CdBaS₂ [Pnma, no. 62]; hybrid DFT (HSE06); computed direct gap E_g^dir 2.66 eV